Mg2GeSiN4 (Pmn21) by an independent-particle absorption spectrum (r2SCAN+rVV10, shifted to HSE06's gap) => theoretical absorption onset relative to the band gap 0.31 eV, refractive-index anisotropy at 589 nm 0.049, refractive index at a wavelength of 589 nm 2.08
Mg2HgTe3 (magnesium mercury telluride) (#9) by an independent-particle absorption spectrum (r2SCAN, shifted to G0W0's gap) => theoretical absorption onset relative to the band gap 0.03 eV, refractive-index anisotropy at 589 nm 0.053, refractive index at a wavelength of 589 nm 2.71
ilmenite-type ZnTiO3 (R-3), gap: HSE06, wavelength: 589, thickness: 500 by an independent-particle absorption spectrum (r2SCAN, shifted to HSE06's gap) => theoretical absorption onset relative to the band gap 0.12 eV, refractive index at a wavelength of 589 nm 2.25, refractive-index anisotropy at 589 nm 0.155
ordered Sb2Te1.5S1.5 (#26) by an independent-particle absorption spectrum (r2SCAN, shifted to HSE06's gap) => theoretical absorption onset relative to the band gap 0.29 eV, refractive-index anisotropy at 589 nm 1.057, refractive index at a wavelength of 589 nm 5.46
ZrSnO4 (zirconium tin oxide) (#65) by an independent-particle absorption spectrum (r2SCAN, shifted to HSE06's gap) => theoretical absorption onset relative to the band gap 0.71 eV, refractive-index anisotropy at 589 nm 0.120, refractive index at a wavelength of 589 nm 2.03
Sr2Ti6O13 (C2/m) by r2SCAN+U => theoretical absorption onset relative to the band gap 0.06 eV, refractive-index anisotropy at 589 nm 0.442, refractive index at a wavelength of 589 nm 2.01
TbS2 (terbium sulfide) (#14), gap: HSE06, wavelength: 633, thickness: 500 by an independent-particle absorption spectrum (r2SCAN+rVV10, shifted to HSE06's gap) (remark: 4f levels left out) => theoretical absorption onset relative to the band gap 1.63 eV, refractive index at a wavelength of 633 nm 3.18, refractive-index anisotropy at 633 nm 0.723
Ag2 Ba1 S4 Si1 (#23), gap: HSE06, wavelength: 589, thickness: 500 by an independent-particle absorption spectrum (r2SCAN+rVV10, shifted to HSE06's gap) => theoretical absorption onset relative to the band gap 1.30 eV, refractive index at a wavelength of 589 nm 2.51, refractive-index anisotropy at 589 nm 0.157
Cu2CdO4 (I41/a) by an independent-particle absorption spectrum (r2SCAN, shifted to HSE06's gap) => theoretical absorption onset relative to the band gap 0.31 eV, refractive-index anisotropy at 589 nm 0.889, refractive index at a wavelength of 589 nm 3.50
ordered Mg0.5Zn0.5S (#115) by an independent-particle absorption spectrum (r2SCAN, shifted to HSE06's gap) => theoretical absorption onset relative to the band gap 0.02 eV, refractive-index anisotropy at 589 nm 0.015, refractive index at a wavelength of 589 nm 2.19
KAlTe2 (potassium aluminum telluride) (#140), gap: HSE06, wavelength: 589, thickness: 500 by an independent-particle absorption spectrum (r2SCAN, shifted to HSE06's gap) => theoretical absorption onset relative to the band gap 0.67 eV, refractive index at a wavelength of 589 nm 2.50, refractive-index anisotropy at 589 nm 0.236
TiV2O4 (Fd-3m), gap: HSE06, wavelength: 589, thickness: 30 by an independent-particle absorption spectrum (r2SCAN+U, shifted to HSE06's gap) => theoretical absorption onset relative to the band gap 0.11 eV, refractive index at a wavelength of 589 nm 2.99, refractive-index anisotropy at 589 nm 0.122
BaFe2O4 (barium iron oxide) (#36) by r2SCAN+U => theoretical absorption onset relative to the band gap 0.02 eV, refractive-index anisotropy at 589 nm 0.018, refractive index at a wavelength of 589 nm 2.16
O4 S3 Tb4 (#38), gap: own, wavelength: 589, thickness: 500 by DFT-r2SCAN (remark: 4f levels left out) => theoretical absorption onset relative to the band gap 0.62 eV, theoretical Kane energy EP of the lowest direct interband transition 0.00 eV, refractive index at a wavelength of 589 nm 2.42, refractive-index anisotropy at 589 nm 0.603
orthorhombic Y2W3O12 by an independent-particle absorption spectrum (r2SCAN, shifted to HSE06's gap) => theoretical absorption onset relative to the band gap 0.10 eV, refractive-index anisotropy at 589 nm 0.006, refractive index at a wavelength of 589 nm 1.72
F10 O2 Sn3 Sr1 (#12) by an independent-particle absorption spectrum (r2SCAN, shifted to HSE06's gap) => theoretical absorption onset relative to the band gap 0.60 eV, refractive-index anisotropy at 589 nm 0.044, refractive index at a wavelength of 589 nm 1.54